tetragonal CHN
functional: r²SCAN+rVV10
mean atomic volume: 12.2 A^3/atom

hexagonal ordered Ta0.5Nb0.5C (P-6m2)
functional: PET-OMAD-S (machine-learned potential)
remark: without LO-TO splitting
highest optical phonon frequency at Γ: 737 cm^-1

TlGeBiI6 (P312)
functional: HSE
mean atomic volume: 45.4 A^3/atom

AuNi2IO6 (R3)
functional: GGA-PBEsol
remark: doubtful: the cells may be in different spin or electronic states, so their differences needn't come from the stated change
largest on-site spin moment: 1.326 Bohr magnetons

monoclinic hafnium zirconium chromium nitride Hf3Zr2CrN6 (P2/m), +2% uniaxial strain along [100]
functional: GGA-PBEsol
lattice parameter a: 5.543 Å
unit-cell parameter b: 3.147 Å
lattice constant c: 7.657 Å
crystal density: 10.62 g/cm3
average nearest-neighbor distance: 2.194 Å
shortest N–X distance (X in the first shell): 2.141 Å

MnPt2Co3 (C2/m), +1.5% uniaxial strain along [010], other dimensions held
functional: GGA-PBEsol
density of electronic states g(E) within roughly 0.2 eV on either side of the Fermi level: 1.500 states/eV per atom
spin polarization near EF: -31.79 %
largest on-site spin moment: 3.015 Bohr magnetons
strain energy per atom: 2.049 meV atom⁻¹
axial stress under uniaxial loading (tensile positive): 3.893 GPa

rhombohedral yttrium aluminum oxide Y3AlO6 (R3)
functional: HSE06@PBE
theoretical bandgap: 6.42 eV

tetragonal intermetallic Mn2CoPt2Ni (P4mm)
functional: r²SCAN
remark: not the ground state
formation energy per atom: -0.35 eV atom⁻¹

KBaAs (P-62m)
functional: SevenNet-0 (machine-learned potential)
elastic modulus C44: 8.90 GPa
isotropic Poisson ratio (VRH): 0.323
longitudinal acoustic velocity (polycrystalline average): 3.061 km/s
transverse acoustic velocity vT in polycrystalline form: 1.567 km/s
elastic-constant Debye temperature TD: 157.5 K

HfSn2S5Se (Cm)
functional: LDA
remark: doubtful
harmonic average of the effective mass of holes over crystal directions: 0.355 m_0

monoclinic AsSe (P21/c), at 2 GPa
functional: LDA
theoretical bandgap: 0.72 eV
lab value: AsSe (amorphous) at ambient pressure: optical gap = 1.55 eV (298 K, glass; edge at 15% transmission, 0.178 cm thick (absorption about 8 cm-1), optical transmission)

hexagonal PbZnSSe (P63mc)
functional: GGA-PBEsol
harmonic average of the effective mass of holes over crystal directions: 0.613 m_0

rhombohedral tantalum tungsten sulfide Ta3WS6 (R3), +2.4% uniaxial strain along [11-20]
functional: r²SCAN+rVV10
density of electronic states g(E) within roughly 0.2 eV on either side of the Fermi level: 0.486 states/eV per atom

tetragonal intermetallic CuFePb (P4/nmm)
functional: r²SCAN
remark: without LO-TO splitting
highest optical phonon frequency at Γ: 210 cm^-1

orthorhombic intermetallic Mg3PdAu5Zn3 (Imm2), +1% uniaxial strain along [100]
functional: GGA-PBEsol
mean atomic volume: 15.9 A^3/atom

cubic intermetallic TiFe4Ir (F-43m), spins tetrahedral
functional: LDA
density of electronic states g(E) within roughly 0.2 eV on either side of the Fermi level: 1.566 states/eV per atom
largest on-site spin moment: 1.304 Bohr magnetons
relative energy ΔE (FM start = 0): 76.20 meV per Fe atom

LiPd2 (Fd-3m)
functional: LDA
mean atomic volume: 15.7 A^3/atom

orthorhombic ordered MgSe0.125Te0.875 (Fmm2), +1.5% biaxial strain in the (100) plane, other dimensions held
functional: DD-RSH-CAM
theoretical direct gap Eg,dir: 3.346 eV

tetragonal Bi3O4Br (P4/mmm)
functional: HSE
conduction-band effective mass: 0.28 m_0

orthorhombic ordered PbS0.25Se0.5Te0.25 (Imma), Imma order with 62% unlike pairs
functional: HLE16
conduction-band effective mass: 0.23 m_0

cubic intermetallic RhCu (Pm-3m)
functional: HSE
density of electronic states g(E) within roughly 0.2 eV on either side of the Fermi level: 0.423 states/eV per atom
spin polarization near EF: -67.65 %
largest on-site spin moment: 1.142 Bohr magnetons

C6H11NSe5 (P1), at 2 GPa
functional: r²SCAN+D3(BJ)
mean atomic volume: 11.4 A^3/atom

monoclinic Sc4N2Se3 (C2/m)
functional: BEEF-vdW
remark: doubtful
harmonic average of the effective mass of holes over crystal directions: 0.752 m_0

tetragonal hafnium silver silicide HfAgSi2 (P4/nmm)
functional: HSE
remark: doubtful: the k-mesh, or the interpolation on it, may be too coarse
density of electronic states g(E) within roughly 0.2 eV on either side of the Fermi level: 0.375 states/eV per atom